DFT results

Q: What does ωB97M-V//r2SCAN+rVV10 give for the etch reaction LaCl3(s) + 2 pyridine(g) → LaCl3(py)2(g) (py = pyridine) of LaCl₃ (bulk) (space group P63/m) (remark: only r2SCAN+rVV10 has a lab check's verdict)?
A: The overall reaction energy per atom removed is 1.23 eV.

Task: estimate the rev-vdW-DF2 result for dissociation of adsorbed SiF₃ into SiF₂* and F* on Si-terminated NbSi₂(10-12) (remark: not checked against measurements).
Answer: reaction energy for separately adsorbed reactants and products 0.26 eV

Task: estimate the RPBE//rev-vdW-DF2 result for adsorbed CHOH on Al/Co-terminated CoAl(110) (remark: the same calculation in rev-vdW-DF2 missed its lab check; some starts fell apart, so it may be short-lived).
Answer: formation energy relative to CH₄(g), H₂O(g) and H₂(g) 1.99 eV

Q: What does vdW-DF2 give for the InI₃ adsorption complex on clean Cu(111) (non-dissociative adsorption, θ = 1.14 nm⁻²) (remark: partly dissociated, with a bond stretched by over 18%; at best metastable, as a reacted form is lower in r2SCAN+rVV10)?
A: The min. d(I–Cu), adsorbate I to surface Cu is 2.88 Å.

Task: estimate the GGA-PBEsol result for Ni substitution for Si at the (011) TB of C54 TiSi₂ (area per solute 1.13 nm², axis convention a < b < c) (remark: not checked against measurements; the fracture surfaces are metastable).
Answer: change in Griffith work of interfacial separation per solute atom (Rice-Wang, negative if embrittling), solute at the energetically preferred site on either fracture surface -0.68 eV

Task: estimate the scalar-relativistic ωB97M-V result for the isolated neutral Nb–I diatomic system (spin-polarized (unrestricted), lowest state found) (remark: unlike r2SCAN's).
Answer: net number of unpaired spins at a separation of 1.5 Å 2, net number of unpaired spins at a separation of 1.6 Å 2, net number of unpaired spins at a separation of 1.8 Å 2 and net number of unpaired spins at a separation of 2 Å 2

Q: What does rev-vdW-DF2//r2SCAN+rVV10 give for the etch step CF4(g) → CF3 (on 1 O) + F (on 1 Hf) (CF4 breaking its C-F bond) on HfO₂(-111) (monoclinic phase, bare surface) (A = 1.31 nm² per surface cell) (remark: not checked against measurements)?
A: The reaction barrier with respect to the adsorbed reactant is 1.84 eV, the relative energy of the transition state, with the separated reactants as zero is 1.58 eV, the transition-state energy relative to the final state, E_TS − E_FS is 3.48 eV and the E_a,overall (largest rise from any state to a later one) is 1.84 eV.

Q: What does rev-vdW-DF2//r2SCAN+rVV10 give for the reaction HF(g) → F(surface) + 1/2 H2(g) on F-covered InP(110) at a coverage of 8.2 F atoms/nm², starting from the clean surface (A = 1.47 nm² per surface cell) (remark: r2SCAN+rVV10 missed its lab check on metals; a rebuilt layer, which a real surface needn't reach)?
A: The average reaction energy from zero to this coverage is -0.60 eV.

Q: What does rev-vdW-DF2 give for Si2H6 adsorbed on Ir(111) precovered with 7.8 Si per nm² (1.03 nm² cell)?
A: The largest Si-H bond length inside the adsorbate is 1.50 Å and the d_Si–Si of the adsorbed species is 2.35 Å.

Q: What does r2SCAN with semicore states give for an O atom (bonded to 1 In and 2 Ga at 1.80 to 2.14 Å) in amorphous In-Ga oxide (In:Ga = 1:1) (defect-free, quenched sample 4) (remark: such values missed their lab check; a learned potential made the glass)?
A: The ¹⁷O NMR quadrupolar coupling parameter C_Q is 5.93 MHz.

Q: What does RPBE//r2SCAN+rVV10 give for the reaction F(g) → F(surface) on initially bare GaN(10-10), after adsorbing 18.3 F per nm² (0.99 nm² cell) (remark: not checked against measurements; a rebuilt layer, which a real surface needn't reach)?
A: The average reaction energy from zero to this coverage is -3.82 eV.

Task: estimate the optB88-vdW//r2SCAN+rVV10 result for the reaction aniline → C6H6N* + H* (by C-H scission, on the surface's metal atoms) on W(110) with a (2×1) overlayer of 0.5 ML O in threefold hollow sites (slab cell with a surface area of 1.13 nm²) (remark: r2SCAN+rVV10 missed its lab check on barriers).
Answer: energy barrier with respect to the adsorbed state 1.15 eV and transition-state level, with the zero of energy at the separated reactants -0.15 eV

Task: estimate the PBEsol on HSE06 geometries result for the model's 4 Si atoms bonded to three Si and one H in the Si in a stack of HfO₂/SiO₂/(110) Si heterostructure (remark: atoms' shifts narrowly missed their lab check; one small model of the interface; the frozen core made Si's shifts 12% too large in test molecules).
Answer: mean initial-state Si 2p binding energy shift relative to the average in the Si interior -0.45 eV, minimum initial-state Si 2p core-level shift relative to the mean line inside the Si -0.68 eV and initial-state Si 2p binding energy shift (maximum value, zero at the mean line inside the Si) -0.20 eV

Q: What does optB88-vdW//rev-vdW-DF2 give for the reaction PhEt* + O* → cyclo[C(CHCH3)CHCHCHCHCH]* + OH* on Ru(0001) (PhEt: ethylbenzene) (remark: not checked against measurements)?
A: The reaction energy for separately adsorbed reactants and products is 0.15 eV.

Q: What does rev-vdW-DF2 give for the surface dissociation step N₂(ad) → 2 N(ad) on molybdenum(110) with a pre-existing oxygen coverage of 10.7 atoms per nm² (lateral cell area: 1.12 nm²) (remark: the layer has a lower arrangement that the search missed; the barrier may be far too high, as the path may not begin at the reactant's lowest pose; the layer rearranges into a higher form than its reference, and a lower one may exist)?
A: The r‡(N–N), breaking bond is 1.71 Å, the imaginary frequency of the transition state (magnitude, rigid slab) is 549 1/cm, the total net Bader charge of the adsorbed species in the TS geometry is -1.74 e and the ZPVE correction to the forward barrier height is -0.06 eV.

Q: What does r2SCAN-D4//ωB97X-D3(BJ) give for the gas-phase silylation Rh(EtCp)(CO)2 + SiH4 → Rh(SiH3)(CO)2 + EtCpH (EtCpH: 1-ethylcyclopentadiene) (remark: not checked against measurements)?
A: The enthalpy of reaction at 298 K is 136.7 kJ mol⁻¹.

Q: What does r²SCAN give for LaPtAl (space group Pnma) (r2SCAN structure, axes b < a < c)?
A: The ρλ along the a axis at constant λ is 25.5 ×10⁻¹⁶ Ω m², the resistivity–mean free path product for transport along b, constant-λ approximation is 27.5 ×10⁻¹⁶ Ω m², the product of bulk resistivity and electron mean free path for current along c, with constant mean free path is 39.6 ×10⁻¹⁶ Ω m² and the ρ×λ figure of merit (constant mean free path, from the isotropic average of the conductivity tensor) is 29.8 ×10⁻¹⁶ Ω m².

Task: estimate the a collision-limit estimate on r2SCAN-D4//PBE0-D3(BJ) result for the gas-phase reaction IrCp(CO)(NMe3) → IrCp(NMe3) + CO (remark: not checked against measurements; a species has a lower, rearranged form).
Answer: maximum possible log10 k∞ at 200 °C, k∞ in s⁻¹ -14.2, maximum possible log10 k∞ at 300 °C, k∞ in s⁻¹ -8.4 and maximum possible log10 k∞ at 400 °C, k∞ in s⁻¹ -4.4

Q: What does B2GP-PLYP-D3(BJ)//ωB97X-D3(BJ) give for the electron-attachment-induced cleavage of vapor-phase NbO₂Cl into neutral NbO₂ and the atomic chlorine anion (remark: not checked against measurements)?
A: The thermodynamic threshold (T = 0 K) is 1.18 eV.

Task: estimate the LAK ΔSCF on r2SCAN geometries result for a Zn atom (neighbours O at 1.89, 1.90 and 2.33 Å; H at 1.66 Å; nearest metal Zn at 2.60 Å; 1.66 Å from the defect) at an O vacancy holding one H (charge -1; as H on metal; the missing O was bonded to 1 In and 3 Zn; nearest metals Zn at 1.9 Å, Zn at 2.0 Å, Zn at 2.1 Å, In at 2.1 Å and Zn at 3.0 Å) in amorphous In-Zn-O with In:Zn = 1:3 (remark: not checked against measurements; a learned potential made the glass; it may ionize in a larger cell; metals trap two of the electrons, and in HSE06 such forms are almost never as stable as charge +1; without the cell's charged background, about 0.2 eV higher per unit of positive charge).
Answer: XPS chemical shift ΔE_b of the Zn 2p level relative to its mean in the defect-free film 0.58 eV

Q: What does r²SCAN give for N on Sb's site at the intrinsic stacking fault on (111) in GaSb (space group F-43m) (charge 0) (remark: not checked against measurements)?
A: The segregation energy at the site closest to the fault plane (negative = bound) is 0.032 eV, the minimum segregation energy among sites near the fault, negative if attractive is 0.003 eV and the Δγ per 1% of sites (dilute random solution estimate) is -1.1 mJ/m².

Q: What does HSE give for the Si self-interstitial in β-Si₃N₄ (total magnetization (μB): 1 for q = +1, 0 for q = 0) (remark: the spin is unsure; such values missed their lab check)?
A: The relaxation energy in charge state +1, from the equilibrium geometry of charge state 0 is 1.18 eV, the Huang–Rhys factor on the q = +1 potential energy surface, starting from the q = 0 structure is 30, the effective phonon energy ħΩ in charge state +1, along the +1/0 configuration coordinate is 34 meV, the relaxation energy in charge state 0, from the equilibrium geometry of charge state +1 is 0.75 eV, the Huang–Rhys factor on the q = 0 potential energy surface, starting from the q = +1 structure is 16 and the effective phonon energy ħΩ in charge state 0, along the +1/0 configuration coordinate is 39 meV.

Q: What does rev-vdW-DF2 give for solid Al(thf)Br3 (molecular crystal, space group P21, an ordered model of a disordered crystal) (remark: this method missed its lab check on differences between like compounds; probably too high, as the crystal has no thermal expansion or disorder)?
A: The sublimation entropy ΔS_sub at 298 K and 1 bar is 197 J/(mol K).

Q: What does TASK on r2SCAN geometries give for c-Si (Fd-3m) at a substitutional Sb doping level of 9.2×10²⁰ cm⁻³ (atomic fraction 1.85%) (periodic neutral impurities, r2SCAN lattice of the undoped host, spin-orbit coupling neglected) (remark: not checked against measurements)?
A: The Fermi energy measured from the bottom of the conduction band in the dopant-free host with as many added electrons and a uniform neutralizing background is 0.270 eV.